compound	space group	method	magnetization M [μ_B/atom]
La₃₁Cr	Pm3̄m, no. 221	r2SCAN	0.0